Computed values

| formula | symmetry | theory | result |
|---|---|---|---|
| HfNiAu | Cmcm, #63 | r2SCAN | closest Hf–Ni contact distance 2.73 angstrom; closest Ni–Au contact distance 2.75 angstrom |
| Sc3Cu9Ga2 | Immm, #71 | r2SCAN | distance between nearest copper atoms 2.38 angstrom; closest Cu–Ga contact distance 2.45 angstrom; closest Sc–Cu contact distance 2.79 angstrom |
| PaZrSe4 | C2/m, #12 | r2SCAN+rVV10 | closest Zr–Se contact distance 2.69 angstrom; closest Pa–Se contact distance 2.82 angstrom |
| Cs2NpI4Cl2 | C2/m | r2SCAN+rVV10 | closest Np–Cl contact distance 2.57 angstrom; closest Np–I contact distance 3.01 angstrom; closest Cs–Cl contact distance 3.53 angstrom |
| Ba3PuNb2O9 | P-3m1, #164 | r2SCAN+U | closest Nb–O contact distance 1.97 angstrom; closest Pu–O contact distance 2.29 angstrom; closest Ba–O contact distance 2.91 angstrom |
| Sr2ZnGe3 | Fmmm | r2SCAN | closest Zn–Ge contact distance 2.40 angstrom; closest Sr–Ge contact distance 3.35 angstrom |
| C4H14Ga2N2Se5 | C2/c, #15 | r2SCAN+rVV10 | closest N–H contact distance 1.03 angstrom; closest H–C contact distance 1.09 angstrom; closest H–Se contact distance 2.28 angstrom; distance between nearest selenium atoms 2.38 angstrom; closest Ga–Se contact distance 2.41 angstrom |
| MgCoO2 | P21/m, #11 | r2SCAN+U | closest Mg–O contact distance 2.08 angstrom; closest Co–O contact distance 2.12 angstrom |
| CdNi(TeO3)2 | P1 | r2SCAN+U | closest Te–O contact distance 1.89 angstrom; closest Ni–O contact distance 2.07 angstrom; closest Cd–O contact distance 2.23 angstrom |
| SmRh3C | Pm-3m, #221 | r2SCAN | closest Rh–C contact distance 2.09 angstrom; closest Sm–Rh contact distance 2.96 angstrom |
| Y2TiAlN | P4/mmm, #123 | r2SCAN | closest Ti–N contact distance 2.04 angstrom; closest Y–N contact distance 2.44 angstrom; closest Y–Al contact distance 3.18 angstrom |
| Zr3VPd12 | P4/mmm, #123 | r2SCAN | distance between nearest palladium atoms 2.77 angstrom; closest V–Pd contact distance 2.77 angstrom; closest Zr–Pd contact distance 2.78 angstrom |